First-principles data

Formula	Theory	Remark	Result
amorphous Sn0.74In0.19Si0.07O1.905	r²SCAN+rVV10	a learned potential made the glass; this method failed its lab check; its conductivities tend to be low	Allen–Feldman κ at 100 K 0.413 W/(m·K); Allen–Feldman κ at 150 K 0.548 W/(m·K); Allen–Feldman κ at 200 K 0.642 W/(m·K); Allen–Feldman κ at 250 K 0.708 W/(m·K); Allen–Feldman κ at 400 K 0.812 W/(m·K); Allen–Feldman κ at 500 K 0.844 W/(m·K)
amorphous Si76La24 oxynitride with 18% N	r²SCAN+rVV10	a learned potential made the glass	ion-clamped dielectric constant 2.97; relative permittivity ε_r (static) 9.19
amorphous As0.19Sb0.22Se0.59	r²SCAN+rVV10	a learned potential made the glass	ion-clamped dielectric constant 9.73; relative permittivity ε_r (static) 20.2
amorphous HfAlSiOxNy (Hf:Al:Si = 70:25:5, O:N = 50:50)	r²SCAN+rVV10	a learned potential made the glass; this method failed its lab check; its conductivities tend to be low	Allen–Feldman κ at 600 K 0.920 W/(m·K)